Formula & Case & Functional & Remark & Valence band maximum below the vacuum level [eV] \\
\hline
GeSb$_2$Se$_2$Te$_2$ & V$_{\mathrm{Ge}}^{×}$ in a sheet, 28-atom supercell & HSE06@PBE & doubtful & 5.85 \\